First-principles data

Compound  Space group  System  Functional  Remark  Result
Mn-doped SiGe (F-43m, 3.7×10²⁰ cm⁻³, 1.56% of Si sites substituted)  -  ordered alloy, periodic array of neutral dopants, at the undoped r2SCAN lattice, no spin-orbit coupling  TASK on r2SCAN geometries  not checked against measurements; its carriers are neither clearly free nor bound  magnetic moment per dopant 3.09 μB; magnetic moment on Mn 3.98 μB; magnetic moment on Mn's neighbors -0.50 μB
4H-carborundum  -  C_Si–F_C, on the hexagonal site of Si and the quasi-cubic site of C, net spin 0 μB at charge +1 and 1 μB at charge 0  r2SCAN meta-GGA  may be a broken-symmetry spin state; one vibration describes it poorly; such values missed their lab check  Huang Rhys factor (charge +1, from the geometry of charge 0) 19; effective phonon energy (charge +1, along the +1/0 configuration coordinate) 31 meV; Huang Rhys factor (charge 0, from the geometry of charge +1) 20; effective phonon energy (charge 0, along the +1/0 configuration coordinate) 32 meV; emission width at 0 K (hole capture at charge 0) 0.26 eV
monoclinic HfO2  P21/c  La on Hf's site next to Lu on Hf's site, charge -1, spin 1/2, about C1 symmetry, nucleus: Lu with 7 O at 2.13 to 2.47 Å, part of the defect, 2.14 Å from the atom with the most spin  HSE06 hybrid DFT  this charge is never the stable one  net spin on the atom (in its Voronoi cell) -0.005 electrons; net s spin on the atom (in its PAW sphere) -0.002 electrons; net p spin on the atom (in its PAW sphere) -0.001 electrons; net d spin on the atom (in its PAW sphere) -0.009 electrons; net f spin on the atom (in its PAW sphere) 0.005 electrons
the gas-phase protolysis GeH4 + HBr → GeH3Br + H2  -  -  ωB97X-D3(BJ)  -  Ge-H distance (reacting bond in the first reactant) 1.53 Å; Ge-H Mayer bond order (reacting bond in the first reactant) 0.96; Hirshfeld charge on the Ge in the first reactant 0.24 e; H-Br distance (reacting bond in the second reactant) 1.42 Å; H-Br Mayer bond order (reacting bond in the second reactant) 0.99
aqueous-phase oxidation of GeF3-SiH3 (a model cluster for SiGe) with H2O2 at the Ge-Si bond  -  3 further explicit waters, etchant at 1 mol/L, multistep oxidation  ωB97M-V/SMD//B3LYP-D4  this method missed its lab check; ωB97M-V's barriers for Ge and SiGe are far above those from measured etch rates  gas-phase electronic part of the Gibbs energy barrier at 25 °C 105.6 kJ/mol; continuum solvation part of the Gibbs energy barrier at 25 °C -23.0 kJ/mol; thermal enthalpy part of the Gibbs energy barrier at 25 °C 0.7 kJ/mol; entropic (-TΔS) part of the Gibbs energy barrier at 25 °C -2.0 kJ/mol
a single Co adatom on Cu(110) under 3% of biaxial compression  -  -  r2SCAN+rVV10  -  distance to the nearest Cu atom (at the easiest hop's saddle) 2.35 Å; height above the clean surface's outermost atom (at the easiest hop's saddle) 0.94 Å; Bader charge (at the easiest hop's saddle) 0.15 e; magnitude of its Hirshfeld spin moment (at the easiest hop's saddle) 2.09 μB
clean Si0.5Ge0.5(100)-p(2×2) with buckled dimers  -  etch step CHF3(g) → CHF2 (on 1 Ge) + F (on 1 Si) (CHF3 breaking its C-F bond), 1.22 nm² cell  r2SCAN+rVV10  one random arrangement of the alloy  F-C distance at the transition state (a bond that the reaction breaks) 1.84 Å; lower bound on the transition state's imaginary frequency 412 cm-1
the reaction HCOOH* → HCOO* + H* on Ru(10-15) precovered with 8.9 CO per nm²  -  1.35 nm² cell  harmonic transition-state theory on rev-vdW-DF2  this method missed its lab check on clean surfaces' barriers; the search may have missed a lower arrangement of the layer  log10 of the backward rate constant in s⁻¹ (300 °C, per site at unit coverages) 4.6
initially bare Ag(111), after adsorbing 1.2 H per nm²  -  removal of one surface atom as AgH(g), 0.86 nm² cell  rev-vdW-DF2//r2SCAN+rVV10  not checked against measurements; an upper bound  removal energy (at the easiest site found, with any ligands taken from the surface) 3.05 eV
amorphous In-Ga-Zn oxide (In:Ga:Zn = 2:1:1)  -  Ga atom (bonded to 4 O; 2.99 Å from the defect) at interstitial H (charge -1; as a hydroxyl; nearest metals Zn at 2.4 Å, Zn at 2.4 Å, Ga at 2.8 Å, In at 2.9 Å and Ga at 3.0 Å)  HSE06 on r2SCAN geometries  such values missed their lab check; a learned potential made the glass; it may ionize in a larger cell; metals trap two of the electrons, and in HSE06 such forms are almost never as stable as charge +1  quadrupole coupling C_Q of ⁷¹Ga 22.8 MHz
wurtzite aluminium nitride  -  Sc_Al–H_i, charge 0, spin 1/2, about Cs symmetry, nucleus: Sc with 1 H at 2.03 Å and 4 N at 2.05 to 2.11 Å, part of the defect, 2.03 Å from the atom with the most spin  HSE06 hybrid DFT  this charge is never the stable one  net spin on the atom (in its Voronoi cell) 0.024 electrons; net s spin on the atom (in its PAW sphere) -0.001 electrons; net p spin on the atom (in its PAW sphere) 0.009 electrons; net d spin on the atom (in its PAW sphere) 0.027 electrons
clean RuO2(110)  -  ordered monolayer of the thiol C18H38S (R-SH → RS* + H*, R = octadecyl, H* on a surface anion)  rev-vdW-DF2  not checked against measurements; r2SCAN+rVV10's magnetism here may be an artefact; a small difference, which magnifies errors; at one density or more, without spin, though the layer may be magnetic  reaction energy per added molecule (on going from 2.55 to 3.40 per nm², negative if favourable) -2.7 eV; reaction energy per added molecule (on going from 3.40 to 5.10 per nm², negative if favourable) -2.6 eV
α-cristobalite SiO2(101) with 4.9 single silanols per nm²  -  reaction O-SiHMe2* + H2O → O-SiMe2(OH)* + H2 (co-reactant's ligand exchange; following O-H* + SiH2Me2 → O-SiHMe2* + H2; the grafted Si is bonded to one O of the surface), 1.63 nm² cell  transition-state theory on r2SCAN+rVV10  this method missed its lab check on barriers  log10 of the rate constant of crossing the barrier in s⁻¹ (from the adsorbed state, 300 °C) -1.6; log10 of the rate constant of crossing the barrier in s⁻¹ (from the adsorbed state, 400 °C) 0.1
aqueous oxidation of the Si-B bond of SiH2(OH)-BH3⁻ (a cluster model of boron-doped silicon) by H2O2 with F⁻  -  3 further explicit waters, etchant at 1 mol/L, its parts already together, one-step oxidation  ωB97M-V/SMD//B3LYP-D4  this method missed its lab check; continuum solvation is poor at so high a charge  Gibbs energy of the reactant complex relative to the separated reactants (25 °C) 23.9 kJ/mol; Gibbs energy of the transition state relative to the separated reactants (Si-O forms, B-O forms, Si-B breaks, O-O breaks and H transfer, 25 °C) 133.2 kJ/mol; Gibbs energy of the product complex relative to the separated reactants (25 °C) -463.7 kJ/mol
rock salt-type GaN:Zn,Ge (4.17% Zn, 4.17% Ge, relative to all cations)  -  stress-free, one quasi-random Ga44Zn2Ge2N48 cell  DFT (PBEsol)  the same calculation in r2SCAN+rVV10 missed its lab check  energy relative to the wurtzite phase 842.0 meV per formula unit
Se vacancy with one Cl atom added, near the a-HfO2/ML-WSe2 interface  -  1.6 Å into the monolayer WSe2 from interface 1  TASK  one site in one model; its depth differs with its charge; the same calculation in HSE06 missed its lab check  transition level above valence band of monolayer WSe2 (+1/-1) 1.07 eV; transition level above valence band of monolayer WSe2 (-1/-2) 1.27 eV
the gas-phase protolysis GaFI2 + HI → GaI3 + HF  -  -  PW6B95-D3(BJ)//ωB97X-D3(BJ)  the same calculation in ωB97M-V missed its lab check on activation energies  activation enthalpy at 298 K (from separated reactants, singlet path) -12.9 kJ/mol
θ-aluminum(III) oxide  -  Mg_Al–Mg_Al, charge 0, spin 1, on the Al site with 6 O at a mean 1.93 Å and the Al site with 6 O at a mean 1.93 Å, about Ci symmetry, nucleus: Al with 6 O at 1.87 to 1.96 Å, 1.96 Å from the atom with the most spin, mean of 2 alike  PBEsol on HSE06 geometries  -  quadrupole coupling eQVzz/h of ²⁷Al 3.37 MHz; net spin on the atom (in its Voronoi cell) -0.004 electrons
Co(0001) (clean surface)  -  surface Co atom (bonded to 9 Co, and to Al and Cl of the adsorbate; 0.1 Å above the adsorbate-free surface's top heavy atom) beside the adsorbed product of the step AlCl3 → AlCl2* + Cl*, coverage 1.19 per nm²  r2SCAN ΔSCF on r2SCAN+rVV10 geometries  its lab check passed, but had no case like this; the product may have lower forms; about the mean of a spin-split line  core-level Co 2p3/2 binding-energy shift (relative to the substrate's own line) -0.15 eV; initial-state part of the Co 2p3/2 shift (relative to the substrate's own line) -0.17 eV; final-state (screening) part of the Co 2p3/2 shift (relative to the substrate's own line) 0.02 eV
bixbyite diindium trioxide  Ia-3, No. 206  Sc_In defect, C2-symmetric In site, charge +2, no free-carrier scattering  HSE06 (partly with r2SCAN force constants) + T-matrix and Boltzmann transport  the same calculation in r2SCAN missed its lab check on dopants that give free carriers; the defect's scattering is probably a little low  lattice thermal conductivity at 300 K (1e17 defects/cm³) 12.8 W/(m K); lattice thermal conductivity at 300 K (1e18 defects/cm³) 12.7 W/(m K); lattice thermal conductivity at 300 K (1e19 defects/cm³) 12.6 W/(m K); lattice thermal conductivity at 300 K (1e20 defects/cm³) 11.4 W/(m K); lattice thermal conductivity at 300 K (1e21 defects/cm³) 7.52 W/(m K)
Ga3AlP4  P-43m  Sb on Al's site, an ordered alloy  DD-RSH-CAM  -  distance from the Sb atom to its nearest neighbour, P (charge +2) 2.48 Å; displacement of the Sb atom from the lattice site (charge +2) 0.00 Å; distance from the Sb atom to its nearest neighbour, P (charge 0) 2.59 Å; displacement of the Sb atom from the lattice site (charge 0) 0.26 Å; distance from the Sb atom to its nearest neighbour, P (charge -1) 2.57 Å; displacement of the Sb atom from the lattice site (charge -1) 0.64 Å
Ta(110) (clean surface)  -  C atom (in C2H5Al; bonded to 3 H and Al) of reacted AlMe3 (split into C2H5Al (on Ta), H (on Ta) and CH3 (on Ta)), coverage 0.81 per nm²  PBEsol ΔSCF on r2SCAN+rVV10 geometries  not checked against measurements; other products may be lower; a charge-transfer final state, so the main line may lie higher  core-level C 1s binding-energy shift (relative to C bonded to 3 H and Al in gaseous AlMe3, after adding the adsorbate-free surface's work function) -1.03 eV
hafnium(IV) carbide  Fm-3m, No. 225  Ag_Hf defect  r2SCAN meta-GGA  not checked against measurements  solution energy (against bulk Ag and bulk Hf) 7.78 eV
short-circuited Ir(111)/Hf0.5Zr0.5O2(111)/Ir(111) capacitor with the film in the ferroelectric Pca2_1 phase  -  6 cation planes thick, ordered alloy, fcc Ir strained to fit the film, abrupt single-domain model, polarization counted from cubic fluorite, with 1/2 O added for each outermost cation at its top interface  LDA on r2SCAN+rVV10 geometries  not checked against measurements  difference between the polarities in the two interfaces' mean electron barrier (polarized up minus down) -0.17 eV; energy difference between the polarities (polarized up minus down) -0.57 J/m²